First-principles data

| compound | case | functional | remark | transition-state energy of a proton's move on adsorption (relative to the separated reactants) [eV] |
|---|---|---|---|---|
| amorphous HfO2 with 6.7 OH per 100 Å² of surface | reaction TiCl4 → TiCl3* + Cl*, 1.19 nm² cell | r2SCAN+rVV10 | this method missed its lab check on barriers; a lower path may exist; a proton moves first, over the path's highest saddle; one patch of a glass that a learned potential made | -1.40 |
| amorphous Ta2O5 with 4.7 OH per 100 Å² of surface | reaction O-H* + MoOCl4 → O-MoOCl3* + HCl, 1.27 nm² cell | ωB97M-V//r2SCAN+rVV10 | r2SCAN+rVV10 missed its lab check on barriers; a lower path may exist; a proton moves first, over the path's highest saddle; one patch of a glass that a learned potential made; the slab has a lower form | -1.19 |